First-principles data

[r2SCAN] Ga2Al4O9 (P-3c1), (0001) surface, ending in Al over 3 O and Al, from the bulk band edges: ionization potential (IP) = 6.77 eV
[r²SCAN+rVV10 with HSE06 band edges] Ge4Se3S (P-1), As on Ge's site, site 2i at 0.24 0.87 0.38: zero-phonon line energy E_ZPL for capture of an electron by the defect with charge 0 = 0.73 eV, d_FC (electron capture, initial charge state 0) = 0.59 eV, mean phonon energy ħω for electron capture at q = 0 = 10 meV, lower bound to the Huang-Rhys S factor for electron capture at a centre in charge state 0 = 56.1, classical energy barrier to non-radiative electron capture by the defect in charge state 0 = 0.01 eV
[r²SCAN+rVV10] Cd0.75Sn0.25Se (P63mc), random alloy (remark: The cell didn't keep the structure that is given, since its atoms moved up to 1.1 Å from their sites, so its values are those of a distorted form): atomic volume = 28.8 A^3/atom
[r²SCAN with HSE06 band edges] Sr7Zr(BO3)6 (R-3), substitutional nitrogen impurity at the oxygen site (NO), at (0.04, 0.16, 0.38), Wyckoff 18f: (+/0) CTL above the VBM = 0.62 eV, (+/0) CTL below the CBM = 5.24 eV, (0/-) CTL above the VBM = 2.26 eV, (0/-) CTL below the CBM = 3.61 eV
[HSE06] copper zinc aluminum selenide CuZn2AlSe4 (I-42m), substitutional magnesium impurity at the copper site (MgCu): (+/0) CTL above the VBM = 2.21 eV, (+/0) CTL below the CBM = 0.02 eV
[r2SCAN] niobium gallium carbide Nb4GaC3 (P6_3/mmc), (10-11) slab, terminated by Ga (out of NbGa) over Nb, Nb, C, NbC, Ga (out of NbGa), C, Nb (out of NbGa), Nb, Nb (out of NbC), Nb, C, C, C and NbC: E_vac − E_F = 3.87 eV
[r2SCAN] CsBF4 (cesium fluoborate) (Pnma), self-trapped hole: E_ST = 1.95 eV, level position above the VBM = 4.98 eV, lattice distortion energy = 3.03 eV, barrier height for site-to-site hopping = 0.17 eV
[r²SCAN+rVV10] 1T-VSe2 (P-3m1), (01-13) surface, ending in Se over V: out-of-plane displacement of outer selenium atoms (positive away from the slab centre) = -0.04 Å
[r2SCAN] TbBi2O4Br(114) (P4/mmm), terminated by BiO2 over TbBr: out-of-plane displacement of outer bismuth atoms (positive away from the slab centre) = 0.01 Å, out-of-plane displacement of outer oxygen atoms (positive away from the slab centre) = -0.13 Å
[r2SCAN] intermetallic Ni3Cu (Pm-3m), dilute Si solute (remark: it replaces Cu): ΔH_soln (at solute saturation) = -0.11 eV, solute-induced volume change = -1.3 Å³ per solute atom
[r²SCAN with HSE06 band edges] luzonite-type Ga0.75Al0.25As, substitutional silicon impurity at the aluminum site (SiAl), defect formation energy minimized over growth conditions: formation energy at the VBM for charge state +1 = -0.49 eV, formation energy at the VBM for charge state 0 = 1.16 eV, formation energy at the VBM for charge state -1 = 3.43 eV
[r2SCAN] InP, Mg migration by the vacancy mechanism, zinc-blende, on In's site, paired with a vacancy of In, charge -4 (remark: The guest and the vacancy have formal charges of one sign, so they may repel, and be kept together only by the definition; In r2SCAN a form with the empty site further from the guest, or the host further rearranged, lies up to 0.2 eV below the lowest compact form; this method missed its lab check): migration energy for three-dimensional diffusion = 1.62 eV
[r²SCAN+rVV10 with HSE06 band edges] InSiTe (R-3m), substitutional selenium impurity at the tellurium site (SeTe), defect formation energy minimized over growth conditions (remark: Its formation energy is below zero at every Fermi level, so either the crystal takes up this defect in bulk, or a competing phase that would limit it isn't listed): formation energy at the VBM for charge state 0 = -0.17 eV
[HSE06] YBO2Se(100) (Cmc2_1), terminated by YBO2Se over YBO2Se, from the bulk band edges: ionization potential (IP) = 5.36 eV
[r2SCAN] hexagonal dilithium peroxide, neutral oxygen monovacancy (VO), O-rich conditions: defect formation enthalpy ΔH_f = 0.83 eV
[r²SCAN+rVV10 with HSE06 band edges] alpha-beryllium diiodide, substitutional iron impurity at the beryllium site (FeBe): (+/0) CTL above the VBM = 0.88 eV, (+/0) CTL below the CBM = 3.90 eV, (0/-) CTL above the VBM = 3.31 eV, (0/-) CTL below the CBM = 1.47 eV
[r²SCAN with HSE06 band edges] pyrope (Mg3Al2Si3O12), substitutional boron impurity at the silicon site (BSi) (remark: further charges may be stable): zero-phonon line energy E_ZPL for capture of an electron by the defect with charge 0 = 5.31 eV, d_FC (electron capture, initial charge state 0) = 1.82 eV, mean phonon energy ħω for electron capture at q = 0 = 83 meV, lower bound to the Huang-Rhys S factor for electron capture at a centre in charge state 0 = 22.1, classical energy barrier to non-radiative electron capture by the defect in charge state 0 = 1.67 eV, PL peak position for radiative electron capture by the 0 charge state = 3.49 eV
[r2SCAN] terbium nickel boride TbNi2B2 (C2/c), (11-1) slab, terminated by Tb over Ni: E_vac − E_F = 2.71 eV
[r2SCAN] Sc2HfAlC (P4/mmm): E_form = -0.66 eV/atom
[r2SCAN] CrH2 (chromium(II) hydride) (I4/mmm), (100) slab, terminated by CrH2 over CrH2: half the trace of the surface stress tensor (tensile positive) = 0.6 N/m
[r2SCAN] nickel titanium sulfide NiTi4S8 (C2/m), (20-1) slab, terminated by half a layer of Ni over 4 S: local moment on the nickel atoms nearest the surface = 0.02 μB
[r²SCAN+rVV10 with HSE06 band edges] ordered CdGe0.5Si0.5As2 (I-4), germanium monovacancy (VGe) (remark: further charges may be stable): free-to-bound emission linewidth at 300 K (hole capture in charge state -3) = 0.18 eV
[r2SCAN] iridium germanide IrGe2 (C2/m), (010) slab, terminated by half a layer of IrGe2 over IrGe2: E_vac − E_F = 4.65 eV
[r²SCAN+rVV10] barium calcium telluride Ba5CaTe6 (C2/m), (131) slab, terminated by Te over Ba5CaTe4: calculated energy gap at the surface = 1.88 eV